Task: estimate the r²SCAN result for epsilon-In2S3.
Answer: one-dimensional rms displacement of In atoms at 298 K 0.101 angstrom and one-dimensional rms displacement of S atoms at 298 K 0.095 angstrom